Task: estimate the the study of a defect (r²SCAN, along one configuration coordinate) result for a lithium substitutional on zinc in tetragonal AlBe2Zn12Mg4CuTe20 (I-4).
Answer: defect's Huang-Rhys factor 6.9 and room-temperature width of the acceptor's emission band 0.22 eV

Task: estimate the the study of a defect (r²SCAN, along one configuration coordinate) result for a phosphorus substitutional on sulfur in orthorhombic BeZnS2 (Pmc2_1).
Answer: defect's Huang-Rhys factor 8.1 and room-temperature width of the acceptor's emission band 0.37 eV

Q: What does the study of a defect (r²SCAN+rVV10, along one configuration coordinate) give for a palladium substitutional on silver in tetragonal AlBeCdAgS4 (I-4)?
A: The defect's Huang-Rhys factor is 21.5 and the room-temperature width of the acceptor's emission band is 0.42 eV.

Q: What does the study of a defect (r²SCAN, along one configuration coordinate) give for a nickel substitutional on copper in monoclinic AlBe2CuS4 (Pc)?
A: The defect's Huang-Rhys factor is 5.4 and the room-temperature width of the acceptor's emission band is 0.31 eV.

Task: estimate the the study of a defect (r²SCAN+rVV10, along one configuration coordinate) result for P on S's site in CdZnBe3S5 (P1).
Answer: defect's Huang-Rhys factor 10.3 and room-temperature width of the acceptor's emission band 0.40 eV

Q: What does the study of a defect (r²SCAN, along one configuration coordinate) give for Sn on Sb's site in MgSb2S4 (Pnma)?
A: The defect's Huang-Rhys factor is 17.9.

Q: What does the study of a defect (r²SCAN, along one configuration coordinate) give for a nitrogen substitutional on oxygen in 3R-CuLaO2?
A: The defect's Huang-Rhys factor is 12.1 and the room-temperature width of the acceptor's emission band is 0.46 eV.

Q: What does the study of a defect (r²SCAN+rVV10, along one configuration coordinate) give for As on Se's site in Be2TeSe (Cmmm)?
A: The defect's Huang-Rhys factor is 5.2 and the room-temperature width of the acceptor's emission band is 0.32 eV.

Task: estimate the the study of a defect (r²SCAN+rVV10, along one configuration coordinate) result for Si on N's site in (NO2)SbF6 (Cmmm).
Answer: defect's Huang-Rhys factor 23.7 and room-temperature width of the acceptor's emission band 0.70 eV

Q: What does the study of a defect (r²SCAN+rVV10, along one configuration coordinate) give for a beryllium substitutional on aluminum in monoclinic Al2MgTe2S2 (C2)?
A: The defect's Huang-Rhys factor is 24.5 and the room-temperature width of the acceptor's emission band is 0.46 eV.

Q: What does the study of a defect (r²SCAN+rVV10, along one configuration coordinate) give for a phosphorus substitutional on sulfur in orthorhombic AlGaCuLiS4 (P222_1)?
A: The defect's Huang-Rhys factor is 4.7.

Task: estimate the the study of a defect (r²SCAN, along one configuration coordinate) result for a gallium substitutional on germanium in orthorhombic InAgGeS4 (Pna2_1).
Answer: defect's Huang-Rhys factor 10.3 and room-temperature width of the acceptor's emission band 0.32 eV